Sn2Pb5Si (R3m)
functional: rVV10
remark: doubtful: it includes the strain energy of another functional's geometry
formation energy per atom: 0.31 eV/atom

rhombohedral ScInY$_2$O$_6$ (R3)
functional: PBE
remark: doubtful: it includes the strain energy of another functional's geometry
formation energy per atom: -3.03 eV/atom

tetragonal TaV$_2$O$_6$ (P4$_2$nm)
functional: PBE+U
formation energy per atom: -2.85 eV/atom

As2TaNb3Ge4Sb2 (I4mm)
functional: WC
formation energy per atom: -0.36 eV/atom

tetragonal V$_2$MnCo (P4/mmm)
functional: vdW-DF-cx
formation energy per atom: -0.20 eV/atom

SbGaN2 (P3m1)
functional: vdW-DF2
formation energy per atom: 0.17 eV/atom

α-cadmium diphosphide
functional: PBE
formation energy per atom: -0.15 eV/atom

trigonal Fe$_3$CoNi$_2$ (P3m1)
functional: MS2
remark: doubtful: it includes the strain energy of another functional's geometry
formation energy per atom: 0.08 eV/atom

orthorhombic GaAlB$_2$N$_4$ (Pmm2)
functional: rVV10
formation energy per atom: -0.69 eV/atom

TiTlAlAs2 (P-4m2)
functional: PBEsol
formation energy per atom: -0.20 eV/atom

cubic perovskite YAlO3 (Pm-3m)
functional: optB86b-vdW
formation energy per atom: -3.51 eV/atom
lab value: YAlO3 (perovskite, Pnma): formation enthalpy -1813.4 kJ/mol (298 K)

rhombohedral SrTi$_2$HfO$_6$ (R32)
functional: r2SCAN
remark: doubtful: it includes the strain energy of another functional's geometry
formation energy per atom: -3.18 eV/atom

orthorhombic ordered Sn$_{0.75}$Si$_{0.25}$S$_2$ (Pmmm)
functional: PBEsol
remark: doubtful: it includes the strain energy of another functional's geometry
formation energy per atom: -0.35 eV/atom

hexagonal ordered Hf$_{0.5}$Zr$_{0.5}$N (P-6m2)
functional: PBE
remark: doubtful: it includes the strain energy of another functional's geometry
formation energy per atom: -1.69 eV/atom

WMoS2Se2 (P3m1)
functional: PBE+D3(BJ)
formation energy per atom: -0.80 eV/atom

tetragonal CdBe$_4$Se$_5$ (I-4m2)
functional: PBE
formation energy per atom: -0.71 eV/atom

Cu4In3AlO8 (P2/m)
functional: revPBE
remark: doubtful: it includes the strain energy of another functional's geometry
formation energy per atom: -1.15 eV/atom

B2 cobalt monoaluminide (Pm-3m)
functional: PBE
formation energy per atom: -0.61 eV/atom
lab value: formation enthalpy -110 kJ/mol, or -0.56 eV/atom

trigonal ordered Si$_{0.5}$Sn$_{0.5}$ (P3m1)
functional: MACE-MPA-0 (machine-learned potential)
formation energy per atom: 0.15 eV/atom

CuZn2O3 (P63mc)
functional: PBE
formation energy per atom: -1.07 eV/atom

orthorhombic TlY$_2$CuS$_4$ (Cmcm)
functional: r2SCAN+rVV10
formation energy per atom: -1.76 eV/atom

orthorhombic RhCu$_5$Al$_6$ (Pmmm)
functional: MACE-MPA-0 (machine-learned potential)
formation energy per atom: -0.34 eV/atom

orthorhombic scandium orthotantalate (Cmc2$_1$)
functional: LDA
remark: doubtful: it includes the strain energy of another functional's geometry
formation energy per atom: -3.44 eV/atom

orthorhombic WVO$_4$ (Cmmm)
functional: r2SCAN
remark: doubtful: it includes the strain energy of another functional's geometry
formation energy per atom: -2.40 eV/atom